DFT results

Compound & Space group & Case & Theory & Remark & Result \\
\hline
Co1 Rh1 Ti4 & P4/mmm, tetragonal & neutral Co_Ti center (next to 4 Co, 1 Rh and 9 Ti), 24-atom cell, μ_i = μ_i(pure element) & optPBE-vdW & - & formation energy 0.92 eV \\
V2PtSi2 & P4/mbm & (100) surface, 6.2 Å film & HSE06 & - & near-Fermi-level density of states (DOS, window half-width ≈ 0.2 eV) 0.344 states/eV per atom \\
W2V2S5Te3 & Pm & - & HSE06+D3(BJ) & - & near-Fermi-level density of states (DOS, window half-width ≈ 0.4 eV) 0.371 states/eV per atom \\
B2 Ti2 W1 & - & (100)-cut slab, thickness: approx. 9 Å, indexing: ordered cell, substitution: Hf for outermost Ti & SG4 & - & near-Fermi-level density of states (DOS, window half-width ≈ 0.2 eV) 0.588 states/eV per atom \\
Ga2 In1 La4(10-11) surface & R-3m, rhombohedral & t_film = 13.4 Å & mBEEF & doubtful: it includes the strain energy of another functional's geometry & surface energy per unit area 0.78 J/m2 \\
Ag3 Te1(0001) surface & P6_3/mmc, hexagonal & t_film = 4.7 Å & PET-MAD-S 1.6 (machine-learned potential) & - & surface energy per unit area 0.59 J/m2 \\
S3 Se1 Ta1 W1 & P1, triclinic & Nb_Ta center (next to 6 S), substitution level 1/4 & r²SCAN & - & near-Fermi-level density of states (DOS, window half-width ≈ 0.4 eV) 0.422 states/eV per atom \\
Co1 Cr3 Nb2 & R-3m, rhombohedral & - & GAM & - & near-Fermi-level density of states (DOS, window half-width ≈ 0.4 eV) 1.399 states/eV per atom \\
C1 Ge3 Si4 & I-42m, tetragonal & P_C center, substitution level 1/8 & HSE06 & - & calculated largest spacing between adjacent energy levels near the Fermi level 0.755 eV; calculated HOMO-LUMO gap 0.000 eV \\
Bi2 Mg2 Sr1 & P-1, triclinic & Y_Sr center, substitution level 1/5 & r2SCAN+SOC & - & calculated HOMO-LUMO gap 0.000 eV \\
Bi1 Ca1 Rh1(010) surface & Pnma, orthorhombic & t_film = 4.7 Å & rev-vdW-DF2 & doubtful: it includes the strain energy of another functional's geometry & surface energy per unit area 0.66 J/m2 \\
Hf3 Mg3 Zr1 & P6_3/m, hexagonal & neutral V_Zr center, cell size N_atoms = 28 & PBEsol & - & near-Fermi-level density of states (DOS, window half-width ≈ 0.4 eV) 0.890 states/eV per atom \\
Ga1 Ru3 Sc4 & R-3m, rhombohedral & - & PBEsol & - & near-Fermi-level density of states (DOS, window half-width ≈ 0.4 eV) 0.478 states/eV per atom \\
Fe1 O6 Ru1 Sr1(11-20) surface & P312, trigonal & t_film = 10.1 Å & PBEsol & doubtful: the cell isn't fully relaxed & net spin moment 0.22 Bohr magnetons per atom \\
Ca3ZnAl3Sn2 & P-62m & (10-10) surface, 18.8 Å film & LDA & - & near-Fermi-level density of states (DOS, window half-width ≈ 0.2 eV) 0.428 states/eV per atom \\
ordered InTe0.25Se0.375S0.375 & Cm, monoclinic & - & HISS & - & calculated E_gap 1.47 eV \\
ordered Zr0.5Ti0.5MoC2 & P-1, triclinic & Ta_Zr center, substitution level 1/4 & optB88-vdW & - & near-Fermi-level density of states (DOS, window half-width ≈ 0.4 eV) 0.328 states/eV per atom \\
Hf1 Se6 Ta1 Zr1 & - & neutral V_Hf center in a sheet, cell size N_atoms = 36 & PBEsol & - & near-Fermi-level density of states (DOS, window half-width ≈ 0.4 eV) 0.216 states/eV per atom \\
Al1 La2 Si1(110) surface & P2_1/m, monoclinic & t_film = 10.0 Å & HSE06 & doubtful: it includes the strain energy of another functional's geometry & surface energy per unit area 1.14 J/m2 \\
Al1 Mn8 Ti3 & P3m1, trigonal & Hf_Ti center (next to 3 Al, 12 Mn and 1 Ti), substitution level 1/9 & HSE06 & doubtful: the cells may differ in a second way, such as a distortion that only some of them made, so their differences needn't come from the stated change & substitution energy -0.18 eV \\
γ-titanium aluminide & - & Ni_Al center, substitution level 1/16 & r²SCAN & - & unit cell dimension a 2.798 Å; c-axis length 4.051 Å; average bond length at the dopant site (12 nearest neighbors) 2.781 Å; lattice volume change on a per-atom basis -1.236 % \\
Ge2 La5 Te1 & Fmmm, orthorhombic & neutral V_Te center, cell size N_atoms = 32 & BEEF-vdW & - & near-Fermi-level density of states (DOS, window half-width ≈ 0.4 eV) 1.154 states/eV per atom \\
Ir8Cu & I4/mmm & (100) surface, 8.1 Å film & PBEsol & - & near-Fermi-level density of states (DOS, window half-width ≈ 0.2 eV) 1.294 states/eV per atom \\
Hf1 Rh1 Sn1 & P-62c, hexagonal & neutral Sn_Rh center (10-fold site), cell size N_atoms = 36 & r²SCAN & - & average outward movement of the atoms coordinating the defect site 0.115 Å; largest displacement of a host atom 0.243 Å \\